| crystal | space group | functional | incompressibility [GPa] | experiment |
|---|---|---|---|---|
| trigonal cadmium mercury fluoride (Cd2HgF6) | P-3m1 | SevenNet-l3i5 (machine-learned potential) | 92 | - |
| trigonal hafnium molybdenum sulfide (Hf3MoS8) | P-3m1 | rVV10 | 42 | - |
| tetragonal In3PAs2 | I-4m2 | r2SCAN+rVV10 | 63 | - |
| 4H-silicon | - | GGA-PBEsol | 94 | Si (diamond, Fd-3m): bulk modulus 98.8 GPa |